amorphous InGaZnO4 (cooled at 270 K/ps), 16 O atoms (those within 4 Å of the defect) at an O vacancy holding one H (charge -1; as H on metal; the missing O was bonded to 2 In, 1 Ga and 1 Zn; nearest metals In at 1.9 Å, Ga at 1.9 Å, Zn at 2.0 Å, In at 2.7 Å and Ga at 3.6 Å) | r2SCAN meta-GGA (remark: not checked against measurements; a learned potential made the glass; it may ionize in a larger cell; metals trap two of the electrons, and in HSE06 such forms are almost never as stable as charge +1; without the cell's charged background, about 0.2 eV higher per unit of positive charge) | mean initial-state chemical shift in O 1s binding energy with respect to the same sites in the defect-free host: -0.08 eV